Computed values

When tetragonal W2ScNaO8 [I-4] is calculated with r²SCAN, the formation enthalpy is -2.64 eV per atom.
When θ-dinickel silicide [P63/mmc] is calculated with GGA-PBE, the near-Fermi-level density of states (DOS, window half-width ≈ 0.2 eV) is 0.589 states/eV per atom.